Calculated properties

With r2SCAN, we obtain for Cs3ReO4 (100) [I-42m] (16.8 Å thick film) a calculated band gap of 1.07 eV.
Calculations on a sheet of Nb4GeSe8 [C2/m] (1 layer) with r²SCAN+rVV10 yield a calculated band gap of 0.00 eV.
With PBEsol, we obtain for Ba2ZnBi2 (100) [Cmc21] (7.3 Å thick film) a calculated band gap of 0.35 eV.
With r2SCAN, we obtain for Cs2LiAgTiTe4 [P2] a calculated band gap of 1.49 eV.
With MS-PBEl, we obtain for Ga4Al4Te3SeS4 [P3m1] a calculated band gap of 1.30 eV.
Calculations on the (100) surface of InGaPSb [Pmm2] (6.3 Å film) with HSE06 yield a calculated band gap of 0.36 eV.
Calculations on the (10-10) surface of Mg3Y3Zn2Al [P-62m] (6.6 Å film) with HISS yield a calculated band gap of 0.00 eV.
With BEEF-vdW, we obtain for ZrNbSn2Se8 [Pm] a calculated band gap of 0.00 eV.